Computed values

formula & space group & system & method & work function [eV] \\
\hline
MgScS$_{2}$ (11$\bar{2}$0) surface & #166 & 7.2 Å thick film & DFT-r2SCAN & 2.90 \\
ZrIr$_{2}$Si (001) surface & #63 & 3.4 Å thick film & v2-sregTM & 4.30 \\
Ir3Co & Imm2 & (100) surface, 8.1 Å film & BEEF-vdW & 5.08 \\
Sc2Ag2Al & Cmmm & (110) surface, 8.4 Å film & vdW-DF3-opt1 & 3.44 \\